DFT results

Within OFR2, AgAlO2 [P63/mmc, no. 194] (+2.25% shear strain between [11-20] and [0001]) is found to have an E_strain of 0.325 meV atom⁻¹ and a shear stress σs of 0.398 GPa.